Computed values

Crystal  Symmetry  System  Theory  Remark  Result  measured
Ta$_5$Zn$_{18}$ intermetallic  P4/mmm  no spin  r2SCAN  -  density ρ 10.19 g/cm³; E$_{coh}$ 2.86 eV per atom; density of states at the Fermi level 0.289 per eV per atom  -
ITeY  C2/m  -  HSE06  -  calculated VBM–CBM gap 1.75 eV  -
silver lead oxide (Ag$_2$PbO$_2$)  C2/c  -  r2SCAN  -  enthalpy of formation -0.63 eV per atom  -
Br$_2$FW  Cmcm  -  r2SCAN+U+rVV10  -  density ρ 5.89 g/cm³; signed distance to the hull of all other phases (positive above) 69 meV/atom  -
Fe$_2$O$_5$Si  I4$_1$/amd  -  r2SCAN+U  -  largest local moment 4.02 μB; magnetic polarization J 0.00 T; energy change from FM to the most stable non-FM ordering -79 meV per magnetic atom  -
lithium cobalt palladium fluoride (LiCoPdF$_6$)  P4$_2$nm  -  r2SCAN  -  mean atomic volume 11.6 A^3/atom  -
ClF$_2$  P$\bar{1}$  -  diffusion Monte Carlo on cohesion (with LDA's fixed nodes)  -  DMC cohesive energy 1.42 eV per atom  -
NbSeI  F-43m  -  optB86b-vdW  the magnetic order is undecided  magnetization M 0.17 Bohr magnetons per atom  -
Pt3VO8  P2/m  -  r2SCAN  -  mean atomic volume 10.6 A^3/atom  -
BaBr6  C2/c  -  r2SCAN  -  calculated VBM–CBM gap 1.62 eV  -
cesium thallium fluoride (CsTl$_2$F$_7$)  I4/mmm  -  r2SCAN  -  magnetization M 0.00 Bohr magnetons per atom  -
MnO$_4$P  C222$_1$  -  r2SCAN+rVV10  -  density ρ 3.30 g/cm³; E$_{coh}$ 5.30 eV per atom  MnO4P (purpurite, Pnma): density = 3.4 g/cm³
lithium tungsten oxide (Li$_2$WO$_4$)  R3  -  PBE  -  magnetization M 0.00 Bohr magnetons per atom  -
Mn2TlAsTe  I4mm  -  r2SCAN  -  mean atomic volume 26.4 A^3/atom  -
F$_2$MnNa$_2$O$_4$S  C2/m  -  r2SCAN  -  enthalpy of formation -2.23 eV per atom  -
ArCaSiF6  F-43m  -  PBE  -  magnetization M 0.00 Bohr magnetons per atom  -
thorium bismuth telluride (Th$_2$BiTe)  Fm$\bar{3}$m  -  r2SCAN  -  mean atomic volume 29.6 A^3/atom  -
zinc gold gallium oxide (Zn$_2$AuGaO$_4$)  R3m  -  r2SCAN  -  smallest principal value of the plasma frequency tensor 0.55 eV; max. eigenvalue of the ω$_p$ tensor 2.38 eV; √⟨v_F²⟩ 2.52 10⁵ m/s; ρλ product 44.5 10⁻¹⁶ Ω m²; (ρλ)_min (best transport axis) 30.2 10⁻¹⁶ Ω m²; ρ$_{0λ}$ along the worst transport axis 860.2 10⁻¹⁶ Ω m²  -
scheelite-type GeO$_4$Zr  -  -  r2SCAN  -  density ρ 6.02 g/cm³; signed distance to the hull of all other phases (positive above) -15 meV/atom; E$_{coh}$ 6.29 eV per atom  -
gadolinium indium nitride (Gd$_3$InN)  Pm$\bar{3}$m  -  PBE  -  largest local moment 6.86 μB; magnetic polarization J 0.00 T; unsigned degree of spin polarisation at E$_F$ 0.0 %; energy change from FM to the most stable non-FM ordering -1 meV per magnetic atom  -
cobalt thorium telluride (Co$_2$Th$_3$Te$_4$)  I$\bar{4}$2d  -  PBE  -  magnetization M 0.00 Bohr magnetons per atom  -
Li7Ni2As3  P3m1  -  r2SCAN  -  K$_0$ 66 GPa  -
C$_7$I$_2$Y  C2/m  -  r2SCAN+rVV10  -  signed distance to the hull of all other phases (positive above) 51 meV/atom  -
F$_3$Fe$_2$O$_4$P  Ima2  -  PBE  -  enthalpy of formation -1.94 eV per atom  -
Te2O5  P-1  -  r2SCAN+D4  -  magnetization M 0.00 Bohr magnetons per atom  -
cesium cobalt manganese fluoride (Cs$_2$CoMnF$_6$)  Fm$\bar{3}$m  -  r2SCAN+rVV10  -  enthalpy of formation -2.82 eV per atom  -
sodium lithium chloride (NaLi$_3$Cl$_4$)  I$\bar{4}$2m  -  HSE06  -  calculated direct gap E$_g$^dir 6.89 eV; density ρ 1.70 g/cm³  -
Ir$_5$Sb$_3$Se$_2$Te$_5$  Cm  -  HSE06  -  calculated VBM–CBM gap 0.17 eV  -
lithium iron chromium fluoride (LiFeCrF$_6$)  Cmmm  -  r2SCAN+U  the magnetic order is undecided  magnetization M 0.11 Bohr magnetons per atom  -
FeGa4N5  I-4m2  -  r2SCAN+rVV10  -  density ρ 5.96 g/cm³; signed distance to the hull of all other phases (positive above) 27 meV/atom; E$_{coh}$ 4.68 eV per atom  -
VP2O7  C2/c  -  PBE  -  density ρ 2.83 g/cm³; signed distance to the hull of all other phases (positive above) 19 meV/atom; E$_{coh}$ 5.60 eV per atom  -
calcium platinum hydride (Ca$_2$PtH$_5$)  Cmmm  -  r2SCAN  -  density ρ 5.11 g/cm³; E$_{coh}$ 3.33 eV per atom  -